At the PBEsol+D3 level, a 2D slab of Bi1 Sb3 Se1 Te5 (remark: doubtful) shows an ionization potential (IP) of 5.11 eV.
At the rev-vdW-DF2 level, the (0 1 0) facet of monoclinic Ge1 N4 Si2 (P21/m) (slab thickness = 7.4 Å) shows an ionization potential (IP) of 6.01 eV.
At the optPBE-vdW level, the (11-20) facet of trigonal Co1 La1 O6 Po1 (P312) (slab thickness = 10.4 Å) shows an ionization potential (IP) of 5.94 eV.
At the r²SCAN level, the (1 0 0) facet of orthorhombic Hg2 O3 Zn1 (Cmc21) (slab thickness = 10.5 Å) shows an ionization potential (IP) of 5.34 eV.
According to GGA-PBEsol, the (100) surface of In4SnTe5 (I4/mmm) (4.4 Å film) has an ionization potential (IP) of 4.93 eV.
At the HSE level, the (1 0 0) facet of tetragonal F6 Mg1 Ra2 (I4/mmm) (slab thickness = 4.1 Å) shows an ionization potential (IP) of 9.30 eV.
At the GGA-PBEsol level, the (11-20) facet of trigonal Mg5 P4 Sr1 (P-3m1) (slab thickness = 4.2 Å) shows an ionization potential (IP) of 4.38 eV.
According to HSE, the (1 1 1) facet of cubic Cl6 Pt1 Tl2 (Fm-3m) (slab thickness = 16.8 Å) has an ionization potential (IP) of 7.64 eV.